## gaseous MnCp(CO)2(NH3)⁺, doublet, cation of: amminedicarbonyl(cyclopentadienyl)manganese
ωB97X-D3(BJ) results
Hirshfeld partial charge on manganese: 0.14 e
Hirshfeld fragment charge of Cp: 0.30 e
stockholder (Hirshfeld) charge on each carbon monoxide ligand: 0.11 e
net charge on the ammine ligand from Hirshfeld population analysis: 0.35 e
Mn Hirshfeld spin population: 0.97
cyclopentadienyl ligand spin population from Hirshfeld analysis: 0.01